Task: estimate the DFT (r2SCAN) result for BaAu2ZnAl [I-4m2].
Answer: interband ε2 (3 eV) 6.8 and interband ε2 (5 eV) 5.1

Q: What does DFT (r2SCAN) give for Zr3PtN [Cmcm]?
A: The field gradient Vzz (N) is -0.50 ×10²¹ V/m², the field gradient's asymmetry (N) is 0.28, the quadrupole coupling size (N) is 0.246 MHz and the highest NQR line (N) is 0.201 MHz.

Q: What does hybrid DFT (HSE06) give for TlHgF6 [P-1]?
A: The calculated least direct gap is 2.02 eV and the calculated band gap with spin-orbit coupling is 1.93 eV.

Task: estimate the DFT (r2SCAN) result for cubic Na3TcF8 [Pm-3m].
Answer: volume 12 Å³/atom

Task: estimate the DFT (r2SCAN) result for Sn-119 Moessbauer spectrometry of monoclinic Ca2SnMoO6 [P21/c].
Answer: isomer shift against CaSnO3 or SnO2 (Sn) 0.17 mm/s, quadrupole splitting (Sn) 0.50 mm/s, field gradient Vzz (Sn) -5.77 ×10²¹ V/m² and field gradient's asymmetry (Sn) 0.54

Task: estimate the r²SCAN+rVV10 result for Tl3ZnBr5 [I4/mcm].
Answer: hole mass (in the ab plane) 1.2 m_e and hole mass (along c) 10 m_e

Q: What does r²SCAN with spin–orbit coupling give for orthorhombic BaSr2O3 [Immm]?
A: The valence spin splitting is 0.00 meV, the valence spin splitting coefficient α is 0.00 eV Å, the conduction spin splitting is 0.00 meV and the conduction spin splitting coefficient α is 0.00 eV Å.

Q: What does r²SCAN+rVV10 give for trigonal Hg3UF6 [P-31m]?
A: The reflectance (450 nm) is 60 %, the reflectance (550 nm) is 63 %, the reflectance (633 nm) is 65 % and the reflectance (650 nm) is 65 %.

Task: estimate the r²SCAN+rVV10 result for monoclinic ZrTeS [Pm].
Answer: mean Bader charge (Zr) 1.80 e, mean Bader charge (Te) -0.62 e and mean Bader charge (S) -1.18 e

Q: What does DFT (r2SCAN) give for tetragonal SrMg6Sn2 [P4/mmm]?
A: The colour CIELAB (L*) is 87, the colour CIELAB (a*) is -1, the colour CIELAB (b*) is 2 and the colour CIELAB (C*) is 3.

Task: estimate the r²SCAN+U+rVV10 result for orthorhombic Rb3MoO4 [Pmn21].
Answer: electron density of states mass 0.65 m_e, effective density of conduction states at 300 K 1.3e+19 per cm³, distance to the next conduction band of its spin 0.42 eV, hole mass 28 m_e, hole density of states mass 18 m_e and effective density of valence states at 300 K 2e+21 per cm³

Q: What does DFT (r2SCAN) give for triclinic Fe3Ga2Si3 [P-1]?
A: The elastic constant (C45) is -8.6 GPa, the elastic constant (C46) is 4.0 GPa and the elastic constant (C56) is -1.5 GPa.

Q: What does GW (G0W0@r²SCAN) give for tetragonal HfSnO4 [I-4m2]?
A: The calculated least direct gap is 5.76 eV, the quasiparticle weight at valence top is 0.77, the quasiparticle weight at conduction bottom is 0.83, the calculated band gap with spin-orbit coupling is 5.43 eV and the calculated least direct gap with spin-orbit coupling is 5.76 eV.

Task: estimate the DFT (r2SCAN) result for orthorhombic La2Pd4Al3 [Cmce].
Answer: interband ε2 (3 eV) 11 and interband ε2 (5 eV) 8.1

Task: estimate the r²SCAN+U result for Cu5Mn2(PO4)4(OH)2 [P-1].
Answer: largest spin moment within a sphere 4.21 μB

Task: estimate the DFT (r2SCAN) result for tetragonal Ru2RhPt [P4mm].
Answer: states at the Fermi level 1.07 per eV per atom

Q: What does r²SCAN+rVV10 give for monoclinic PmTbIn2Te4 [P2/m]?
A: The states at the Fermi level per eV per atom of its element (Pm 5d) is 0.084, the states at the Fermi level per eV per atom of its element (Tb 5d) is 0.074, the states at the Fermi level per eV per atom of its element (In 5s) is 0.002, the states at the Fermi level per eV per atom of its element (In 5p) is 0.001, the states at the Fermi level per eV per atom of its element (Te 5s) is 0.00 and the states at the Fermi level per eV per atom of its element (Te 5p) is 0.006.

Q: What does DFT (r2SCAN) give for rhombohedral Sc4RhZnGa2 [R-3m]?
A: The field gradient Vzz (Rh) is 2.51 ×10²¹ V/m², the field gradient's asymmetry (Rh) is 0.00, the field gradient Vzz (Zn) is -1.09 ×10²¹ V/m², the field gradient's asymmetry (Zn) is 0.00, the quadrupole coupling size (Zn) is 3.23 MHz and the highest NQR line (Zn) is 0.968 MHz.

Task: estimate the DFT (r2SCAN) result for β-calcium pentafluoroaluminate.
Answer: mean Bader basin volume (Ca) 11.6 Å³, mean Bader basin volume (Al) 3.0 Å³ and mean Bader basin volume (F) 15.1 Å³

Q: What does r²SCAN+rVV10 give for trigonal BaCaAg2Bi2 [P-3m1]?
A: The interband ε2 (0.5 eV) is 4.3, the interband ε2 (0.75 eV) is 4.7, the interband ε2 (1 eV) is 5.7, the interband ε2 (1.25 eV) is 7.7, the interband ε2 (1.5 eV) is 12 and the interband ε2 (2 eV) is 21.

Task: estimate the DFT (r2SCAN) result for orthorhombic Zr2Zn3In [Fmmm].
Answer: interband ε2 (3 eV) 11 and interband ε2 (5 eV) 9.1

Task: estimate the DFT (r2SCAN) result for tetragonal CaPd5Au2 [I4/mmm].
Answer: volume 16 Å³/atom

Q: What does DFT (r2SCAN) give for BaPdSn2Si [I4mm]?
A: The permittivity at 633 nm (ε1) is 5.7 and the permittivity at 633 nm (ε2) is 20.

Q: What does r²SCAN+rVV10 give for BaSc2P2 [I4/mmm]?
A: The mean interband ε2 from 800 to 2500 nm is 13.

Task: estimate the DFT (r2SCAN) result for hexagonal Hf6RhSe2 [P-62m].
Answer: field gradient Vzz (Rh) 12.9 ×10²¹ V/m², field gradient's asymmetry (Rh) 0.00, field gradient Vzz (Se) -6.50 ×10²¹ V/m² and field gradient's asymmetry (Se) 0.00

Q: What does DFT (r2SCAN) give for trigonal AcBiTiO6 [P-31c]?
A: The mean Bader basin volume (Bi) is 12.6 Å³, the mean Bader basin volume (Ac) is 22.9 Å³, the mean Bader basin volume (Ti) is 6.9 Å³ and the mean Bader basin volume (O) is 15.4 Å³.

Q: What does DFT (r2SCAN) give for monoclinic Sr3UZr2N6 [C2/m]?
A: The sizes of spin moments (with spin-orbit coupling, U) is 0.81 μB.

Q: What does DFT (r2SCAN) give for beta-quartz germanium dioxide?
A: The field gradient Vzz (Ge) is 0.79 ×10²¹ V/m², the field gradient's asymmetry (Ge) is 0.47, the quadrupole coupling size (Ge) is 3.73 MHz, the highest NQR line (Ge) is 0.611 MHz, the field gradient Vzz (O) is 14.1 ×10²¹ V/m² and the field gradient's asymmetry (O) is 0.21.

Q: What does r²SCAN+rVV10 give for NaAgNpCl6 [P-31c]?
A: The electron mass (in the ab plane) is 31 m_e and the electron mass (along c) is 20 m_e.

Q: What does r²SCAN+rVV10 give for monoclinic Nb2OF8 [P2/c]?
A: The field gradient Vzz (O) is -1.21 ×10²¹ V/m², the field gradient's asymmetry (O) is 0.90, the quadrupole coupling size (O) is 0.747 MHz and the highest NQR line (O) is 0.201 MHz.

Task: estimate the DFT (r2SCAN) result for BaRhSn [P4/nmm].
Answer: nearest neighbours (Rh–Sn) 2.67 Å and nearest neighbours (Ba–Rh) 3.46 Å

Task: estimate the DFT (r2SCAN) result for orthorhombic Ca5Au [Pnma].
Answer: resistivity times mean free path along worst axis 31.2 ×10⁻¹⁶ Ω m²